First-principles data

Pb3GeSe4 (P4/mmm) by PBEsol → bulk modulus K 55 GPa
RbAgS (P-6m2) by r2SCANh → calculated bandgap energy 1.24 eV